Crystal	System	Theory	Remark	Result
fluorinated w-ZnO(10-10), 11.9 F nm⁻²	Si atom (in C3H9Si; bonded to 3 C, and to F of the surface) of reacted SiMe3Cl (split into C3H9Si (on F) and Cl (on Zn)), surface concentration Γ = 0.75 nm⁻²	HSE06 ΔSCF on r2SCAN+rVV10 geometries	not checked against measurements; the surface is metastable, as it has a lower form; other products may be lower	Si 2p3/2 core-level shift with respect to Si bound to 3 C and Cl in gaseous trimethylchlorosilane 0.39 eV
bare (001) surface of monoclinic HfO$_2$	Si atom (bonded to 3 C and Cl) of intact adsorbed SiMe3Cl, surface concentration Γ = 0.95 nm⁻²	HSE06 ΔSCF on r2SCAN+rVV10 geometries	not checked against measurements; the surface is metastable, as it has a lower form; at best metastable, as a reacted form is lower; a bond of the surface opens	Si 2p3/2 core-level shift with respect to Si bound to 3 C and Cl in gaseous trimethylchlorosilane 0.63 eV
Ru(0001)-p(2×2)-O (θ = 1/4, hcp sites)	Si atom (bonded to 2 H and 2 N) of intact adsorbed SiH2(NHtBu)2, surface concentration Γ = 0.57 nm⁻²	RPBE ΔSCF on r2SCAN+rVV10 geometries	not checked against measurements; at best metastable, as a reacted form is lower	core-level Si 2p3/2 binding-energy shift (relative to Si bonded to 2 H and 2 N in gaseous SiH2(NHtBu)2, after adding the adsorbate-free surface's work function) -0.40 eV
bare Mo(110)	Si atom (bonded to C and 3 Cl) of intact adsorbed SiMeCl3, coverage 0.89 per nm²	RPBE ΔSCF on r2SCAN+rVV10 geometries	not checked against measurements; at best metastable, as a reacted form is lower	core-level Si 2p3/2 binding-energy shift (relative to Si bonded to C and 3 Cl in gaseous SiMeCl3, after adding the adsorbate-free surface's work function) -1.70 eV
bare β-Si$_3$N$_4$ (0001) surface	Si atom (in Cl4Si2; bonded to Cl and Si, and to 3 N of the surface) of reacted Si2Cl6 (split into Cl4Si2 (on N and Si) and 2 × Cl (on Si)), surface concentration Γ = 0.67 nm⁻²	PBEsol ΔSCF on r2SCAN+rVV10 geometries	not checked against measurements; the surface is metastable, as it has a lower form; other products may be lower	chemical shift ΔE$_b$ of the silicon 2p3/2 binding energy relative to silicon bonded to 3 chlorine atoms and to silicon in Si$_2$Cl$_6$ vapour -0.79 eV
(010)-oriented β-Ga$_2$O$_3$ with a hydroxylated surface (terminal OH: 5.8 × 10¹⁴ cm⁻², bridging OH: 5.8 × 10¹⁴ cm⁻²)	Si atom (in C3H9Si; bonded to 3 C, and to O of the surface) of reacted SiMe3Cl (split into C3H9Si (on O) and Cl (on Ga)), surface concentration Γ = 0.73 nm⁻²	HSE06 ΔSCF on r2SCAN+rVV10 geometries	not checked against measurements; other products may be lower	Si 2p3/2 core-level shift with respect to Si bound to 3 C and Cl in gaseous trimethylchlorosilane -0.52 eV
Si$_{0.5}$Ge$_{0.5}$(100) with Si–OH and Ge–H on every dimer, alternating sides along the dimer row	Si atom (in H2ISi; bonded to 2 H and I, and to Ge of the surface) of reacted SiH2I2 (split into H2ISi (on Ge) and I (on Si)), surface concentration Γ = 0.82 nm⁻²	HSE06 ΔSCF on r2SCAN+rVV10 geometries	not checked against measurements; one random arrangement of the alloy; other products may be lower	Si 2p3/2 CLS (reference: Si bonded to 2 H and 2 I in SiH$_2$I$_2$ gas) -2.77 eV
Ir(111)-(2×2) with 0.25 ML of O in fcc sites	Si atom (bonded to C and 3 Cl) of intact adsorbed SiMeCl3, surface concentration Γ = 0.98 nm⁻²	RPBE ΔSCF on r2SCAN+rVV10 geometries	not checked against measurements; at best metastable, as a reacted form is lower	core-level Si 2p3/2 binding-energy shift (relative to Si bonded to C and 3 Cl in gaseous SiMeCl3, after adding the adsorbate-free surface's work function) -1.05 eV
pristine palladium (111) substrate	Si atom (in Cl3Si; bonded to 3 Cl, and to 3 Pd of the surface) of reacted SiCl4 (split into Cl3Si (on Pd) and Cl (on Pd)), surface concentration Γ = 0.95 nm⁻²	PBEsol ΔSCF on r2SCAN+rVV10 geometries	not checked against measurements; other products may be lower	Si 2p3/2 BE shift from Si with 4 bonded Cl neighbors in SiCl$_4$ vapor (WF of the adsorbate-free surface added) -3.54 eV
bare (-111) surface of monoclinic ZrO$_2$	Si atom (in CH3Cl2Si; bonded to C and 2 Cl, and to O of the surface) of reacted SiMeCl3 (split into CH3Cl2Si (on O and Zr) and Cl (on Zr)), surface concentration Γ = 0.75 nm⁻²	r2SCAN ΔSCF on r2SCAN+rVV10 geometries	not checked against measurements; other products may be lower	core-level Si 2p3/2 binding-energy shift (relative to Si bonded to C and 3 Cl in gaseous SiMeCl3) -1.13 eV; initial-state part of the Si 2p3/2 shift (relative to Si bonded to C and 3 Cl in gaseous SiMeCl3) -0.03 eV; final-state (screening) part of the Si 2p3/2 shift (relative to Si bonded to C and 3 Cl in gaseous SiMeCl3) -1.10 eV